Simulation summary

gas-phase ion-pair formation e⁻ + SiH3(OPh) → SiH2(OPh)⁺ + H⁻ + e⁻
functional: PBE0-D3(BJ)//ωB97X-D3(BJ)
remark: not checked against measurements
thermochemical threshold at 0 K: 10.25 eV

dissociative (e,2e) ionization of gas-phase Ru(CO)3(OH2) to H2O⁺ and neutral Ru(CO)3
functional: r²SCAN-D4//ωB97X-D3(BJ)
remark: not checked against measurements
thermochemical threshold at 0 K: 13.37 eV

gas-phase dissociative electron attachment e⁻ + IrCp(PF3) → Ir(PF3) + Cp⁻
functional: B2GP-PLYP-D3(BJ)//ωB97X-D3(BJ)
remark: not checked against measurements; a ground state's spin is unsure
thermochemical threshold at 0 K: 1.48 eV

electron attachment to an isolated CH3OO molecule with dissociation into neutral O2 and the CH3⁻ anion, parent molecule: methylperoxyl radical
functional: B2GP-PLYP-D3(BJ)//ωB97X-D3(BJ)
remark: not checked against measurements
thermochemical threshold at 0 K: 1.19 eV

gas-phase dissociative electron attachment e⁻ + BH2Me → BH2⁻ + CH3
functional: PBE0-D3(BJ)//ωB97X-D3(BJ)
remark: not checked against measurements; a ground state's spin is unsure
thermochemical threshold at 0 K: 4.02 eV

gas-phase dissociative electron attachment e⁻ + GaMe(OSiMe3) → GaMe + OSiMe3⁻
functional: r²SCAN-D4//ωB97X-D3(BJ)
remark: not checked against measurements
thermochemical threshold at 0 K: 0.38 eV

the gas-phase dissociative ionization e⁻ + TeO2F → TeO2 + F⁺ + 2 e⁻
functional: ωB97M-V//ωB97X-D3(BJ)
remark: not checked against measurements; unsure, as CCSD(T) disagrees
thermochemical threshold at 0 K: 20.01 eV

gas-phase dissociative ionization e⁻ + ZnEt(tBu) → ZnEt + tBu⁺ + 2 e⁻
functional: r²SCAN-D4//ωB97X-D3(BJ)
remark: not checked against measurements
thermochemical threshold at 0 K: 8.99 eV

gas-phase dissociative ionization e⁻ + Ga(iPr)2 → Ga(iPr) + iPr⁺ + 2 e⁻
functional: ωB97M-V//ωB97X-D3(BJ)
remark: not checked against measurements
thermochemical threshold at 0 K: 8.27 eV

gas-phase dissociative electron attachment e⁻ + AlH(NHMe) → AlH⁻ + NHMe
functional: CCSD(T)//ωB97X-D3(BJ)
remark: not checked against measurements
thermochemical threshold at 0 K: 2.55 eV

gas-phase dissociative ionization e⁻ + GaCl2(NEt2) → GaCl2⁺ + NEt2 + 2 e⁻
functional: r²SCAN-D4//ωB97X-D3(BJ)
remark: not checked against measurements
thermochemical threshold at 0 K: 11.14 eV

gas-phase dissociative electron attachment e⁻ + PhCHO → Ph⁻ + HCO, parent molecule: benzaldehyde
functional: CCSD(T)//ωB97X-D3(BJ)
remark: not checked against measurements
thermochemical threshold at 0 K: 3.10 eV

gas-phase dissociative electron attachment e⁻ + GeMe2F2 → GeMeF2 + CH3⁻
functional: PBE0-D3(BJ)//ωB97X-D3(BJ)
remark: not checked against measurements
thermochemical threshold at 0 K: 3.48 eV

the gas-phase dissociative ionization e⁻ + BF3(NH3) → BF3⁺ + NH3 + 2 e⁻
functional: ωB97M-V//ωB97X-D3(BJ)
remark: not checked against measurements; unsure, as CCSD(T) disagrees
thermochemical threshold at 0 K: 16.05 eV

dissociative (e,2e) ionization of gas-phase ReO2(OH) to OH⁺ and neutral ReO2
functional: B2GP-PLYP-D3(BJ)//ωB97X-D3(BJ)
remark: not checked against measurements
thermochemical threshold at 0 K: 18.28 eV

gas-phase dissociative ionization e⁻ + SiMe3(NC4H8) → SiMe2(NC4H8)⁺ + CH3 + 2 e⁻, ligand: pyrrolidino
functional: ωB97M-V//ωB97X-D3(BJ)
remark: not checked against measurements
thermochemical threshold at 0 K: 9.12 eV

gas-phase dissociative electron attachment e⁻ + Hnacnac → CH3NC(CH3)CHC(CH3)NH + CH3⁻, parent molecule: N,N'-dimethyl-2,4-pentanediimine (enamine)
functional: B2GP-PLYP-D3(BJ)//ωB97X-D3(BJ)
remark: not checked against measurements; spin-contaminated
thermochemical threshold at 0 K: 3.24 eV

gas-phase dissociative ionization e⁻ + Cu(dmap) → Cu + dmap⁺ (rearranged) + 2 e⁻, dmap: 1-dimethylamino-2-propoxo
functional: r²SCAN-D4//ωB97X-D3(BJ)
remark: not checked against measurements
thermochemical threshold at 0 K: 8.04 eV

loss of H⁻ from WHCl on gas-phase electron attachment to leave neutral WCl
functional: B2GP-PLYP-D3(BJ)//ωB97X-D3(BJ)
remark: not checked against measurements
thermochemical threshold at 0 K: 2.46 eV

the gas-phase dissociative ionization e⁻ + SiI(NMe2)3 → Si(NMe2)3⁺ + I + 2 e⁻
functional: B2GP-PLYP-D3(BJ)//ωB97X-D3(BJ)
remark: not checked against measurements
thermochemical threshold at 0 K: 8.41 eV

gas-phase dissociative ionization e⁻ + ZnMe(NHtBu) → Zn(NHtBu) + CH3⁺ + 2 e⁻
functional: ωB97M-V//ωB97X-D3(BJ)
remark: not checked against measurements
thermochemical threshold at 0 K: 13.03 eV

gas-phase dissociative ionization e⁻ + Si(NEtMe)(OMe)2 → Si(NEtMe)(OMe)⁺ + OCH3 + 2 e⁻
functional: r²SCAN-D4//ωB97X-D3(BJ)
remark: not checked against measurements
thermochemical threshold at 0 K: 10.43 eV

O-loss channel forming TeCl2⁻ in DEA to gaseous TeOCl2
functional: B2GP-PLYP-D3(BJ)//ωB97X-D3(BJ)
remark: not checked against measurements
thermochemical threshold at 0 K: 1.00 eV

the gas-phase ion-pair formation e⁻ + InH2(NHMe) → InH(NHMe)⁺ + H⁻ + e⁻
functional: ωB97M-V//ωB97X-D3(BJ)
remark: not checked against measurements
thermochemical threshold at 0 K: 8.85 eV

the gas-phase dissociative ionization e⁻ + WCp(CO)2(NO) → W(CO)2(NO) + Cp⁺ + 2 e⁻
functional: PBE0-D3(BJ)//ωB97X-D3(BJ)
remark: not checked against measurements
thermochemical threshold at 0 K: 13.86 eV

dissociative electron attachment to gas-phase BiH producing Bi⁻ and H
functional: r²SCAN-D4//ωB97X-D3(BJ)
remark: not checked against measurements
thermochemical threshold at 0 K: 1.11 eV

the gas-phase ion-pair formation e⁻ + RuCl2(CO)2 → RuCl2(CO)⁻ + CO⁺ + e⁻
functional: B2GP-PLYP-D3(BJ)//ωB97X-D3(BJ)
remark: not checked against measurements
thermochemical threshold at 0 K: 12.49 eV

the gas-phase dissociative electron attachment e⁻ + SnH2(OH2) → SnH2⁻ + H2O
functional: CCSD(T)//ωB97X-D3(BJ)
remark: not checked against measurements
thermochemical threshold at 0 K: -0.72 eV

gas-phase dissociative ionization e⁻ + Ta(OEt) → Ta + OEt⁺ (rearranged) + 2 e⁻
functional: PBE0-D3(BJ)//ωB97X-D3(BJ)
remark: not checked against measurements; includes a large, rough spin-orbit shift; an atom's spin-orbit lowering may be too small
thermochemical threshold at 0 K: 10.67 eV

I-loss channel forming Ir(CO)2⁻ in DEA to gaseous IrI(CO)2
functional: ωB97M-V//ωB97X-D3(BJ)
remark: not checked against measurements
thermochemical threshold at 0 K: 0.93 eV

dissociative electron attachment to gas-phase TaBr yielding Br⁻ and Ta
functional: r²SCAN-D4//ωB97X-D3(BJ)
remark: not checked against measurements; a ground state's spin is unsure; an atom's spin-orbit lowering may be too small
thermochemical threshold at 0 K: 0.43 eV

the gas-phase dissociative electron attachment e⁻ + ZrMe(OMe) → Zr(OMe)⁻ + CH3
functional: CCSD(T)//ωB97X-D3(BJ)
remark: not checked against measurements; a ground state's spin is unsure
thermochemical threshold at 0 K: 2.28 eV